First-principles data

crystal & space group & system & functional & E_RPBE(compound) − E_RPBE(competing-phase mixture) [meV/atom] \\
\hline
MgBe2H6 & Ibam & compare: mixture & RPBE against the same mixture & 7 \\